Relaxed structures from a DFT study of Si on C's site near the interface of nitrided SiO2 on the polar faces of 4H-SiC

They can include metastable forms and reference structures, such as a clean host or a free molecule. Learned potentials proposed many of the starting structures, and made any amorphous part.

A periodic cell (C82H3N13O62Si123, charge +4), relaxed in r2SCAN:
283
Lattice="11.0972 0 0 -0.4268 11.089 0 -0.4669 -0.38 26.8402" pbc="T T T"
Si 6.286 6.47 0.405
C 8 0.702 0.545
C 3.296 7.213 0.586
C 0.236 7.927 0.629
C 2.016 2.056 0.706
C 10.131 2.945 0.798
C 1.228 5.042 0.846
N 5.001 1.397 0.938
N 8.452 8.858 0.904
N 5.398 9.69 0.873
N 2.461 10.281 0.944
N 10.567 11 0.9
N 7.116 3.537 0.996
N 4.142 4.203 0.976
N 9.278 5.836 1.029
Si 9.73 1.154 1.305
Si 4.937 8.086 1.329
Si 1.995 8.625 1.33
Si 10.106 9.352 1.301
Si 7.135 10.066 1.261
Si 1.576 0.358 1.359
Si 6.696 1.861 1.364
Si 3.718 2.547 1.375
Si 0.762 3.321 1.42
Si 8.782 4.114 1.442
Si 2.948 5.449 1.423
Si 8.226 7.187 1.446
Si 4.13 10.835 1.383
Si 5.789 4.588 1.48
Si -0.11 6.231 1.452
C 9.69 1.134 3.213
C 4.986 7.785 3.184
C 2.009 8.492 3.207
C 10.147 9.24 3.209
C 7.137 10.032 3.186
C 1.585 0.381 3.254
C 6.711 1.842 3.258
C 3.707 2.578 3.275
C 0.749 3.333 3.289
C 8.835 4.087 3.302
C 5.848 4.796 3.322
C 2.887 5.558 3.28
C -0.108 6.286 3.304
C 7.975 7.06 3.282
C 4.14 10.744 3.266
Si 8.846 10.496 3.849
Si 6.279 0.14 3.896
Si 3.282 0.873 3.916
Si 0.302 1.608 3.888
Si 8.409 2.347 3.896
Si 5.42 3.061 3.926
Si 2.453 3.818 3.918
Si 10.553 4.555 3.921
Si 7.556 5.311 3.918
Si 4.582 6.05 3.893
Si 1.603 6.779 3.9
Si 9.72 7.541 3.909
Si 6.709 8.317 3.864
Si 3.705 9.034 3.886
Si 0.731 9.753 3.878
C 6.281 0.131 5.791
C 3.293 0.869 5.803
C 0.306 1.605 5.779
C 8.416 2.347 5.787
C 5.434 3.082 5.805
C 2.452 3.833 5.799
C 10.554 4.567 5.798
C 7.561 5.321 5.796
C 4.586 6.063 5.78
C 1.594 6.79 5.788
C 9.693 7.533 5.788
C 6.698 8.279 5.765
C 3.715 9.003 5.778
C 0.736 9.731 5.772
C 8.843 10.476 5.753
Si 1.585 0.37 6.404
Si 9.696 1.108 6.395
Si 6.714 1.853 6.425
Si 3.729 2.597 6.422
Si 0.741 3.332 6.408
Si 8.84 4.08 6.404
Si 5.856 4.819 6.418
Si 2.883 5.56 6.41
Si -0.119 6.296 6.407
Si 7.982 7.043 6.414
Si 5 7.778 6.416
Si 2.013 8.508 6.424
Si 10.123 9.256 6.409
Si 7.135 9.995 6.408
Si 4.147 10.729 6.423
C 1.587 0.362 8.285
C 9.694 1.101 8.275
C 6.711 1.86 8.312
C 3.736 2.603 8.299
C 0.74 3.336 8.29
C 8.832 4.089 8.278
C 5.853 4.821 8.307
C 2.884 5.562 8.29
C -0.128 6.308 8.284
C 7.986 7.044 8.306
C 4.998 7.776 8.306
C 2.011 8.51 8.32
C 10.124 9.258 8.303
C 7.133 9.991 8.301
C 4.144 10.725 8.316
Si -0.111 -0.111 8.941
Si 7.995 0.623 8.941
Si 5.005 1.361 8.948
Si 2.039 2.075 8.897
Si 10.1 2.833 8.87
Si 7.14 3.59 8.94
Si 1.173 5.092 8.891
Si 9.276 5.801 8.935
Si 6.281 6.542 8.946
Si 8.421 8.767 8.943
Si 4.154 4.325 8.952
Si 3.298 7.275 8.959
Si 0.299 8.017 8.955
Si 5.429 9.489 8.951
Si 2.438 10.231 8.961
C 10.085 2.837 10.719
C -0.107 -0.097 10.844
C 7.991 0.633 10.835
C 4.995 1.368 10.838
C 2.049 2.066 10.761
C 7.143 3.601 10.832
C 1.167 5.111 10.751
C 9.275 5.803 10.835
C 6.279 6.547 10.839
C 8.419 8.782 10.834
C 5.418 9.484 10.848
C 4.152 4.332 10.857
C 3.284 7.272 10.862
C 0.28 8.018 10.86
C 2.425 10.232 10.867
Si 0.722 3.349 11.165
Si 1.585 0.399 11.527
Si 9.707 1.151 11.457
Si 6.698 1.883 11.459
Si 3.703 2.611 11.483
Si 8.863 4.074 11.457
Si 5.863 4.83 11.496
Si 2.841 5.546 11.504
Si -0.124 6.283 11.505
Si 7.989 7.055 11.453
Si 4.984 7.757 11.511
Si 1.98 8.502 11.501
Si 10.116 9.287 11.495
Si 7.118 10.004 11.475
Si 4.138 10.734 11.479
C 0.75 3.315 12.887
C 9.733 1.168 13.348
C 6.694 1.884 13.318
C 8.006 7.058 13.309
C 3.699 2.614 13.377
C 8.915 4.045 13.367
C 5.915 4.831 13.398
C 2.833 5.5 13.429
C -0.117 6.245 13.447
C 4.978 7.72 13.422
C 1.976 8.482 13.372
C 10.12 9.313 13.394
C 7.117 10.005 13.352
C 4.146 10.712 13.357
C 1.598 0.411 13.498
Si 0.357 1.842 13.931
Si 2.212 3.743 13.924
Si -0.369 4.389 13.942
Si 6.259 0.165 13.977
Si 3.334 0.893 14.032
Si 8.407 2.364 13.96
Si 5.426 3.136 14.025
Si 7.666 5.337 13.95
Si 9.677 7.591 13.986
Si 6.702 8.266 14.003
Si 3.684 8.989 13.951
Si 8.804 10.556 13.979
Si 4.551 5.967 14.083
Si 1.569 6.743 14.106
Si 0.719 9.743 14.105
C 0.738 3.304 15.219
H 6.711 8.257 15.48
O 3.642 0.971 15.639
O 8.396 2.193 15.587
O 7.954 5.455 15.551
O 3.491 8.953 15.563
O 8.556 10.746 15.602
N 6.309 0.413 15.703
O 4.539 5.671 15.703
N 9.502 7.784 15.682
N 5.385 3.106 15.766
N 0.744 9.425 15.832
N 1.651 6.803 15.859
Si 7.928 0.759 16.238
Si 5.061 1.463 16.317
H 0.721 3.278 16.307
Si 2.148 8.443 16.329
Si 8.987 6.325 16.457
O 10.368 5.449 16.669
Si -0.621 8.78 16.726
Si 5.009 4.499 16.764
Si 0.625 6.245 17.172
O 6.116 5.198 17.716
O 0.05 7.676 17.716
O 7.903 0.885 17.807
O 3.906 3.917 17.828
O 8.216 6.785 17.762
O 2.623 8.411 17.841
O 9.755 9.685 17.84
O 4.899 1.5 17.917
Si 6.86 6.375 18.541
O 1.2 5.64 18.57
O 5.95 7.704 18.704
O 0.269 0.645 18.837
Si 3.984 2.574 18.754
O 2.504 1.984 18.97
Si 10.001 10.467 19.236
Si 7.613 0.395 19.32
Si 2.475 8.85 19.382
O 2.063 10.411 19.366
O 6.006 10.365 19.352
Si 1.714 0.732 19.575
O 8.99 -0.259 19.805
Si 5.531 8.856 19.769
O 7.42 5.825 19.942
O 10.144 6.183 19.988
Si 0.681 6.363 19.974
O 3.944 8.778 20.039
O 1.432 7.816 20.085
O 7.421 1.744 20.183
O 4.665 2.779 20.188
O -0.385 9.791 20.567
Si 8.822 5.545 20.7
O 8.889 3.929 20.911
O 1.419 0.848 21.179
O 6.246 8.472 21.165
O 1.135 5.618 21.346
Si 7.902 2.731 21.386
Si 5.106 2.537 21.713
Si 0.2 10.663 21.826
O 6.499 3.331 21.973
O 5.413 0.998 22.144
O 8.71 6.277 22.133
O 7.546 10.526 22.163
O 8.679 1.893 22.546
Si 6.628 9.255 22.506
O 3.861 2.967 22.645
O 10.522 0.04 22.779
O 1.249 9.889 22.802
Si 1.228 5.726 22.936
Si 8.978 0.369 23.003
O 6.363 5.877 23.244
Si 7.774 6.699 23.346
O 5.324 9.775 23.311
O 2.298 6.855 23.404
O 7.454 8.263 23.447
Si 5.272 0.204 23.544
O 1.726 4.301 23.48
O -0.123 6.119 23.725
O 3.72 0.179 23.929
Si 3.102 3.592 23.898
Si 2.008 10.343 24.157
Si 5.267 5.843 24.401
O 4.153 4.695 24.469
O 8.64 0.04 24.581
O 4.551 7.297 24.592
O 8.568 6.457 24.738
Si 2.961 7.517 24.686
O 6.125 0.871 24.784
O 2.493 9.01 24.945
Si 10.072 6.031 25.045
O 1.489 0.117 25.143
O 2.631 2.547 25.051
O -0.068 2.16 25.209
O 8.241 2.394 25.373
Si 7.591 0.88 25.486
O 9.978 4.478 25.505
Si 1.415 1.65 25.652
Si 9.721 2.909 25.808
O 6.151 5.682 25.751
O 2.56 6.677 26.103
O -0.33 7.17 26.092
H 0.8 4.656 26.595

A periodic cell (C82H3N13O62Si123, charge +2), relaxed in r2SCAN:
283
Lattice="11.0972 0 0 -0.4268 11.089 0 -0.4669 -0.38 26.8402" pbc="T T T"
C 7.964 0.807 0.54
C 2.021 2.03 0.693
N 9.381 5.502 0.698
C 3.372 7.29 0.717
C 0.156 7.918 0.654
C 10.18 2.857 0.761
C 1.26 5.044 0.835
N 4.969 1.408 0.921
N 4.171 4.259 0.944
N 8.314 9.113 0.873
N 5.358 9.738 0.872
N 2.418 10.253 0.941
N 10.549 10.976 0.884
N 7.092 3.565 0.973
Si 9.739 1.12 1.305
Si 2.003 8.558 1.338
Si 10.015 9.34 1.292
Si 7.037 10.223 1.279
Si 1.553 0.322 1.374
Si 6.646 1.875 1.36
Si 3.702 2.556 1.358
Si 0.785 3.312 1.413
Si 8.83 3.989 1.415
Si 2.955 5.541 1.442
Si -0.151 6.196 1.397
Si 7.538 7.599 1.352
Si 5.108 8.04 1.37
Si 4.074 10.817 1.386
Si 5.765 4.504 1.485
C 9.654 1.155 3.201
C 6.668 1.884 3.24
C 3.671 2.621 3.245
C 5.829 4.917 3.237
C -0.182 6.288 3.241
C 7.909 7.124 3.166
C 4.929 7.857 3.249
C 1.945 8.519 3.22
C 10.084 9.267 3.187
C 7.071 10.095 3.202
C 1.541 0.399 3.25
C 0.726 3.349 3.273
C 8.812 4.108 3.253
C 2.853 5.588 3.286
C 4.084 10.779 3.265
Si 9.638 7.566 3.836
Si 6.216 0.176 3.913
Si 3.237 0.899 3.913
Si 0.269 1.625 3.889
Si 8.376 2.37 3.888
Si 5.378 3.092 3.896
Si 2.419 3.857 3.919
Si 10.525 4.573 3.904
Si 7.549 5.389 3.85
Si 4.53 6.139 3.904
Si 1.54 6.809 3.886
Si 6.641 8.361 3.893
Si 3.645 9.058 3.898
Si 0.678 9.76 3.875
Si 8.796 10.518 3.852
C 7.53 5.363 5.738
C 9.649 7.559 5.736
C 8.803 10.51 5.746
C 6.235 0.174 5.794
C 3.253 0.91 5.791
C 0.268 1.636 5.769
C 8.381 2.382 5.767
C 5.401 3.14 5.767
C 2.415 3.865 5.787
C 10.519 4.594 5.773
C 4.55 6.099 5.775
C 1.546 6.816 5.77
C 6.666 8.321 5.774
C 3.666 9.044 5.787
C 0.69 9.764 5.762
Si 1.545 0.398 6.404
Si 9.661 1.139 6.395
Si 6.679 1.895 6.418
Si 3.69 2.636 6.415
Si 0.704 3.363 6.407
Si 8.803 4.118 6.388
Si 5.828 4.869 6.406
Si 2.841 5.595 6.41
Si -0.167 6.331 6.393
Si 7.953 7.081 6.404
Si 4.959 7.822 6.423
Si 1.966 8.54 6.426
Si 10.081 9.28 6.399
Si 7.098 10.036 6.418
Si 4.101 10.765 6.434
C 1.555 0.392 8.274
C 9.662 1.133 8.265
C 6.678 1.897 8.297
C 3.71 2.636 8.282
C 0.709 3.366 8.277
C 8.8 4.121 8.258
C 5.827 4.855 8.289
C 2.852 5.594 8.28
C -0.162 6.337 8.267
C 7.957 7.071 8.292
C 4.966 7.807 8.304
C 1.975 8.536 8.314
C 10.09 9.283 8.289
C 7.1 10.025 8.299
C 4.11 10.758 8.315
Si -0.145 -0.081 8.933
Si 7.961 0.66 8.936
Si 4.972 1.397 8.944
Si 2.008 2.107 8.887
Si 10.067 2.868 8.863
Si 7.108 3.625 8.933
Si 4.122 4.36 8.944
Si 1.137 5.125 8.886
Si 9.243 5.833 8.929
Si 6.25 6.577 8.942
Si 8.387 8.798 8.938
Si 3.261 7.308 8.959
Si 0.263 8.047 8.95
Si 5.394 9.524 8.952
Si 2.401 10.262 8.959
C 2.025 2.094 10.744
C 10.066 2.863 10.71
C 1.146 5.134 10.746
C -0.132 -0.074 10.835
C 7.967 0.66 10.827
C 4.973 1.394 10.832
C 7.119 3.625 10.824
C 4.13 4.356 10.849
C 9.253 5.825 10.829
C 6.258 6.571 10.835
C 8.395 8.802 10.828
C 5.394 9.509 10.845
C 3.261 7.296 10.86
C 0.259 8.042 10.855
C 2.402 10.255 10.863
Si 0.713 3.361 11.154
Si 9.689 1.169 11.441
Si 6.682 1.9 11.447
Si 8.847 4.089 11.444
Si 7.973 7.072 11.444
Si 1.569 0.419 11.505
Si 3.686 2.628 11.465
Si 5.848 4.848 11.484
Si 2.829 5.566 11.495
Si -0.139 6.301 11.494
Si 4.968 7.775 11.499
Si 1.965 8.521 11.492
Si 10.1 9.303 11.482
Si 7.102 10.024 11.457
Si 4.121 10.752 11.465
C 0.72 3.351 12.877
C 9.711 1.192 13.338
C 6.672 1.906 13.314
C 7.987 7.08 13.309
C 7.099 10.03 13.341
C 3.675 2.635 13.373
C 8.887 4.07 13.365
C 5.893 4.853 13.399
C 2.817 5.525 13.435
C -0.139 6.276 13.45
C 4.956 7.743 13.42
C 1.956 8.51 13.374
C 10.101 9.331 13.392
C 4.124 10.736 13.35
C 1.577 0.438 13.494
Si 6.245 0.179 13.947
Si 0.345 1.86 13.903
Si 8.393 2.376 13.942
Si 2.2 3.757 13.896
Si -0.385 4.404 13.909
Si 7.652 5.352 13.937
Si 3.674 9.008 13.931
Si 8.795 10.572 13.95
Si 3.32 0.91 14.008
Si 5.411 3.148 13.997
Si 9.665 7.604 13.973
Si 6.686 8.287 13.978
Si 4.545 5.983 14.074
Si 1.562 6.758 14.086
Si 0.707 9.765 14.081
C 0.724 3.318 15.199
H 6.7 8.283 15.46
O 3.628 0.987 15.632
O 8.377 2.193 15.584
O 7.95 5.473 15.553
O 3.487 8.977 15.556
O 8.553 10.741 15.588
N 6.294 0.414 15.692
O 4.573 5.695 15.721
N 9.501 7.79 15.693
N 5.374 3.114 15.761
N 0.734 9.447 15.832
N 1.649 6.825 15.865
Si 7.916 0.749 16.204
Si 5.052 1.469 16.291
H 0.709 3.289 16.288
Si 2.142 8.469 16.305
Si 9.004 6.32 16.444
O 10.384 5.451 16.693
Si -0.615 8.786 16.72
Si 5.03 4.502 16.754
Si 0.634 6.268 17.168
O 0.047 7.687 17.739
O 7.913 0.816 17.79
O 6.151 5.152 17.759
O 8.281 6.719 17.809
O 2.615 8.463 17.833
O 4.904 1.497 17.91
O 3.938 3.93 17.858
O 9.783 9.697 17.866
O 1.205 5.657 18.588
Si 6.932 6.301 18.577
Si 4.033 2.583 18.766
O 6.034 7.631 18.788
O 0.353 0.627 18.892
O 2.56 2.001 19.075
Si 7.665 0.348 19.301
Si 10.06 10.459 19.259
Si 2.527 8.853 19.38
O 6.095 10.286 19.425
O 2.16 10.423 19.462
Si 1.783 0.728 19.648
O 9.061 -0.225 19.839
Si 5.59 8.787 19.825
O 7.51 5.776 20.006
Si 0.761 6.367 20.007
O 3.997 8.722 20.036
O 1.477 7.834 20.102
O 7.44 1.7 20.163
O 4.742 2.787 20.202
O 10.225 6.165 20.168
O -0.347 9.771 20.606
Si 8.897 5.448 20.765
O 8.988 3.828 20.907
O 1.462 0.815 21.257
O 6.246 8.382 21.26
Si 7.975 2.64 21.369
O 1.321 5.646 21.368
Si 5.191 2.522 21.716
Si 0.266 10.601 21.877
O 6.604 3.289 21.98
O 5.498 0.97 22.126
O 7.726 10.312 22.227
O 8.716 6.032 22.296
O 8.731 1.761 22.51
Si 6.698 9.145 22.589
O 3.987 2.989 22.692
O 1.324 9.79 22.822
O 10.612 -0.042 22.88
Si 9.057 0.271 23.049
Si 1.419 5.748 22.958
Si 7.722 6.503 23.42
O 5.449 9.767 23.4
Si 5.338 0.198 23.537
O 1.837 4.302 23.526
O 6.378 5.637 23.496
O 2.544 6.789 23.488
O 7.45 8.063 23.541
O 0.001 6.185 23.676
O 3.773 0.161 23.841
Si 3.169 3.511 23.962
Si 2.134 10.247 24.153
O 8.634 0.029 24.62
O 4.219 4.488 24.735
O 6.143 0.933 24.765
Si 5.375 5.575 24.761
Si 3.158 7.419 24.837
O 8.565 6.239 24.948
O 4.754 7.069 24.935
O 2.793 8.971 24.892
O 2.629 2.415 25.012
Si 10.295 5.94 25.031
O 1.599 -0.019 25.164
O -0.05 1.972 25.173
O 8.288 2.422 25.331
O 10.187 4.35 25.287
Si 7.595 0.92 25.502
Si 1.441 1.516 25.655
Si 9.807 2.822 25.774
O 6.393 5.193 25.997
O -0.356 7.124 26.06
O 2.551 6.692 26.163
Si 7.768 5.907 26.522
H 0.873 4.641 26.587

A periodic cell (C82H3N13O62Si123, charge +2), relaxed in r2SCAN:
283
Lattice="11.0972 0 0 -0.4268 11.089 0 -0.4669 -0.38 26.8402" pbc="T T T"
N 7.438 4.661 0.498
C 7.964 0.789 0.57
C 3.405 7.275 0.636
C 2.024 2.084 0.687
C 0.29 8.04 0.666
C 10.161 3.003 0.805
C 1.341 5.095 0.831
N 4.91 1.286 0.901
N 4.263 4.214 0.884
N 8.509 8.988 0.907
N 5.456 9.615 0.869
N 2.466 10.269 0.939
N 10.585 11.07 0.903
N 9.545 6.019 0.991
Si 9.734 1.216 1.337
Si 3.741 2.555 1.331
Si 2.05 8.598 1.309
Si 10.156 9.422 1.333
Si 7.166 10.116 1.296
Si 1.602 0.378 1.369
Si 6.514 1.86 1.42
Si 0.813 3.375 1.409
Si 5.976 4.173 1.369
Si 8.967 4.369 1.382
Si 3.08 5.48 1.388
Si 8.307 7.31 1.427
Si 4.931 8.061 1.38
Si 4.112 10.763 1.386
Si 0.08 6.351 1.491
C 1.625 0.398 3.247
C 9.721 1.163 3.216
C 3.752 2.591 3.234
C 8.874 4.13 3.224
C 5.944 4.784 3.182
C 2.964 5.56 3.25
C 8.046 7.092 3.244
C 5.073 7.77 3.184
C 2.05 8.502 3.204
C 10.193 9.278 3.221
C 7.176 10.051 3.197
C 6.733 1.828 3.287
C 0.796 3.357 3.269
C -0.022 6.318 3.32
C 4.183 10.729 3.261
Si 4.666 6.02 3.845
Si 6.316 0.133 3.921
Si 3.327 0.881 3.905
Si 0.345 1.629 3.887
Si 8.438 2.376 3.868
Si 5.463 3.075 3.912
Si 2.506 3.833 3.902
Si 10.608 4.583 3.905
Si 7.604 5.341 3.869
Si 1.682 6.791 3.917
Si 9.776 7.567 3.912
Si 6.774 8.328 3.868
Si 3.741 9.028 3.886
Si 0.783 9.761 3.889
Si 8.888 10.518 3.867
C 4.641 6.058 5.74
C 6.314 0.136 5.798
C 3.333 0.879 5.786
C 0.342 1.618 5.767
C 8.449 2.372 5.757
C 5.466 3.103 5.783
C 2.49 3.841 5.778
C 10.587 4.58 5.775
C 7.598 5.338 5.754
C 1.648 6.795 5.79
C 9.738 7.548 5.78
C 6.745 8.29 5.755
C 3.759 9.001 5.77
C 0.779 9.743 5.771
C 8.879 10.494 5.755
Si 1.622 0.381 6.406
Si 9.728 1.129 6.392
Si 6.747 1.869 6.417
Si 3.764 2.608 6.417
Si 0.776 3.346 6.403
Si 8.871 4.099 6.393
Si 5.9 4.83 6.411
Si 2.933 5.564 6.406
Si -0.078 6.31 6.406
Si 8.025 7.053 6.41
Si 5.045 7.776 6.407
Si 2.052 8.515 6.433
Si 10.163 9.27 6.417
Si 7.173 10.005 6.42
Si 4.181 10.735 6.428
C 1.616 0.37 8.276
C 9.721 1.113 8.263
C 6.74 1.868 8.297
C 3.765 2.607 8.284
C 0.769 3.344 8.275
C 8.861 4.098 8.26
C 5.886 4.827 8.293
C 2.92 5.566 8.279
C -0.095 6.313 8.275
C 8.018 7.047 8.295
C 5.029 7.776 8.291
C 2.042 8.515 8.317
C 10.155 9.265 8.3
C 7.163 9.995 8.299
C 4.17 10.727 8.309
Si -0.087 -0.099 8.938
Si 8.019 0.634 8.935
Si 5.029 1.369 8.941
Si 2.064 2.085 8.89
Si 10.124 2.846 8.865
Si 7.166 3.598 8.933
Si 4.18 4.33 8.946
Si 1.201 5.099 8.887
Si 9.303 5.808 8.931
Si 6.308 6.549 8.941
Si 8.447 8.773 8.942
Si 5.453 9.494 8.947
Si 3.324 7.281 8.957
Si 0.325 8.025 8.955
Si 2.459 10.239 8.962
C 2.066 2.07 10.746
C 10.109 2.839 10.711
C 1.191 5.108 10.745
C -0.088 -0.096 10.839
C 8.013 0.634 10.826
C 5.017 1.365 10.83
C 7.163 3.599 10.823
C 4.172 4.33 10.848
C 9.297 5.801 10.829
C 6.3 6.546 10.832
C 8.44 8.777 10.829
C 5.438 9.483 10.84
C 3.304 7.272 10.859
C 0.304 8.018 10.858
C 2.444 10.229 10.865
Si 0.755 3.337 11.157
Si 9.731 1.146 11.444
Si 6.724 1.874 11.443
Si 8.888 4.065 11.446
Si 8.013 7.047 11.441
Si 1.609 0.395 11.509
Si 3.727 2.601 11.462
Si 5.888 4.822 11.478
Si 2.868 5.541 11.493
Si -0.098 6.277 11.495
Si 5.009 7.752 11.498
Si 2.006 8.495 11.498
Si 10.141 9.28 11.485
Si 7.144 9.998 11.456
Si 4.162 10.723 11.466
C 0.748 3.328 12.88
C 9.741 1.17 13.342
C 6.701 1.881 13.309
C 8.01 7.054 13.303
C 7.128 10.006 13.339
C 3.703 2.607 13.366
C 8.914 4.049 13.369
C 5.915 4.828 13.387
C 2.838 5.502 13.428
C -0.117 6.251 13.449
C 4.982 7.722 13.419
C 1.979 8.481 13.383
C 10.125 9.306 13.395
C 4.15 10.704 13.353
C 1.604 0.412 13.496
Si 6.269 0.154 13.94
Si 0.374 1.838 13.907
Si 8.42 2.354 13.942
Si 2.229 3.734 13.894
Si -0.36 4.382 13.912
Si 7.666 5.328 13.93
Si 3.693 8.977 13.948
Si 3.345 0.883 14.002
Si 5.437 3.123 13.987
Si 9.683 7.578 13.974
Si 6.712 8.262 13.976
Si 8.819 10.55 13.953
Si 4.564 5.96 14.053
Si 1.576 6.726 14.095
Si 0.727 9.739 14.088
C 0.754 3.301 15.203
H 6.722 8.262 15.457
O 3.642 0.96 15.625
O 8.395 2.175 15.583
O 7.913 5.458 15.551
O 3.481 8.925 15.573
O 8.566 10.727 15.591
N 6.307 0.394 15.681
N 5.387 3.092 15.747
O 4.555 5.673 15.692
N 9.482 7.774 15.688
N 0.729 9.416 15.841
N 1.619 6.78 15.881
Si 7.923 0.734 16.201
Si 5.065 1.449 16.279
H 0.742 3.274 16.292
Si 2.128 8.421 16.319
Si 8.947 6.32 16.451
Si 4.995 4.479 16.723
O 10.319 5.439 16.701
Si 10.455 8.774 16.719
Si 0.575 6.241 17.183
O 6.076 5.154 17.74
O 0.006 7.673 17.742
O 7.871 0.813 17.786
O 3.873 3.9 17.79
O 8.18 6.743 17.789
O 4.898 1.488 17.894
O 2.58 8.387 17.853
O 9.722 9.666 17.861
Si 6.821 6.331 18.549
O 1.063 5.63 18.638
Si 3.952 2.552 18.697
O 0.224 0.639 18.841
O 5.911 7.656 18.762
O 2.474 1.946 18.908
Si 9.953 10.463 19.242
Si 7.559 0.348 19.289
Si 2.417 8.819 19.387
O 5.978 10.296 19.411
O 2.013 10.384 19.39
Si 1.681 0.719 19.55
O 8.948 -0.246 19.828
Si 5.475 8.797 19.823
O 7.335 5.789 19.987
Si 0.549 6.382 20.015
O 7.312 1.698 20.145
O 9.997 6.224 20.118
O 1.358 7.807 20.118
O 3.881 8.738 20.069
O 4.575 2.759 20.166
O -0.438 9.82 20.601
Si 8.707 5.472 20.766
O 8.819 3.849 20.918
O 1.397 0.879 21.159
O 6.149 8.396 21.252
Si 7.794 2.659 21.358
O 0.935 5.652 21.428
Si 4.992 2.573 21.699
Si 0.174 10.709 21.83
O 6.415 3.332 21.925
O 5.319 1.049 22.183
O 7.699 10.246 22.238
O 8.483 6.045 22.293
O 8.499 1.761 22.52
O 3.739 3.086 22.594
Si 6.595 9.142 22.593
O 10.522 0.122 22.809
O 1.23 9.932 22.798
Si 8.949 0.291 23.029
Si 0.92 5.748 23.021
O 5.368 9.839 23.368
O 1.516 4.34 23.537
O 6.189 5.582 23.486
Si 7.524 6.468 23.465
Si 5.242 0.247 23.581
O 1.833 6.952 23.556
O 7.251 8.031 23.59
O -0.506 6.08 23.767
Si 2.915 3.609 23.866
O 3.692 0.194 23.956
O 4.282 7.279 24.1
Si 1.973 10.365 24.168
Si 4.944 5.864 24.464
O 8.574 0.012 24.608
O 3.92 4.661 24.574
Si 2.793 7.541 24.674
O 6.087 0.929 24.812
O 2.522 2.491 24.956
O 2.469 9.06 24.968
O 8.2 6.152 25.081
O 1.429 0.088 25.159
O -0.125 2.1 25.184
Si 9.951 5.991 25.238
O 8.224 2.385 25.372
Si 7.551 0.886 25.525
O 9.956 4.421 25.547
Si 1.357 1.619 25.658
Si 9.706 2.852 25.835
O 5.601 6.087 25.938
O 2.686 6.725 26.096
O -0.412 7.196 26.095
Si 7.058 5.795 26.535
H 0.884 4.72 26.579
